Q: What does r2SCAN-D4//ωB97X-D3(BJ) give for the dissociative attachment of a free electron to MoCl4 (gas phase, products MoCl3⁻ and Cl) (remark: not checked against measurements)?
A: The thermochemical threshold at 0 K is 1.35 eV.

Q: What does r2SCAN-D4//ωB97X-D3(BJ) give for the gas-phase dissociative ionization e⁻ + Se(OH) → Se⁺ + OH + 2 e⁻ (remark: not checked against measurements)?
A: The thermochemical threshold at 0 K is 12.63 eV.

Q: What does PBE0-D3(BJ)//ωB97X-D3(BJ) give for the H⁺ + (CF3)2CCH + 2e⁻ channel in electron ionization of gaseous (CF3)2C=CH2 (parent molecule: hexafluoroisobutene)?
A: The thermochemical threshold at 0 K is 18.35 eV.

Task: estimate the PBE0-D3(BJ)//ωB97X-D3(BJ) result for the electron-induced loss of a singly charged hydrogen cation from gas-phase SnH2(NH3) leaving neutral SnH(NH3) and 2 free electrons (remark: not checked against measurements).
Answer: thermochemical threshold at 0 K 16.29 eV

Q: What does PBE0-D3(BJ)//ωB97X-D3(BJ) give for the gas-phase dissociative ionization e⁻ + Si(GeH3)(OMe)3 → Si(OMe)3 + GeH3⁺ + 2 e⁻ (remark: not checked against measurements)?
A: The thermochemical threshold at 0 K is 11.23 eV.

Task: estimate the B2GP-PLYP-D3(BJ)//ωB97X-D3(BJ) result for the gas-phase dissociative ionization e⁻ + APTES → CH3CH2OSi(CH2CH2CH2)(OCH2CH3)2 + NH2⁺ + 2 e⁻ (parent molecule: (3-aminopropyl)triethoxysilane) (remark: not checked against measurements).
Answer: thermochemical threshold at 0 K 14.62 eV

Q: What does ωB97M-V//ωB97X-D3(BJ) give for the gas-phase dissociative ionization e⁻ + As(OMe) → As + OCH3⁺ (rearranged) + 2 e⁻ (remark: not checked against measurements)?
A: The thermochemical threshold at 0 K is 9.86 eV.

Q: What does PBE0-D3(BJ)//ωB97X-D3(BJ) give for the gas-phase dissociative electron attachment e⁻ + Hf(OiPr)4 → Hf(OiPr)3⁻ + OiPr (remark: not checked against measurements)?
A: The thermochemical threshold at 0 K is 4.74 eV.

Task: estimate the ωB97M-V//ωB97X-D3(BJ) result for the gas-phase ion-pair formation e⁻ + Al(NH2)3 → Al(NH2)2⁺ + NH2⁻ + e⁻ (remark: not checked against measurements).
Answer: thermochemical threshold at 0 K 10.50 eV

Task: estimate the CCSD(T)//ωB97X-D3(BJ) result for the electron-induced loss of a singly charged fluorine cation from gas-phase SiHFCl2 leaving neutral SiHCl2 and 2 free electrons (remark: not checked against measurements).
Answer: thermochemical threshold at 0 K 24.02 eV

Q: What does PBE0-D3(BJ)//ωB97X-D3(BJ) give for the gas-phase ion-pair formation e⁻ + ReF → Re⁺ + F⁻ + e⁻ (remark: not checked against measurements; includes a large, rough spin-orbit shift; a ground state's spin is unsure)?
A: The thermochemical threshold at 0 K is 8.75 eV.

Task: estimate the CCSD(T)//ωB97X-D3(BJ) result for the Ta⁺ + F + 2e⁻ channel of gas-phase TaF electron ionization (remark: not checked against measurements; spin-contaminated; an atom's spin-orbit lowering may be too small).
Answer: thermochemical threshold at 0 K 13.64 eV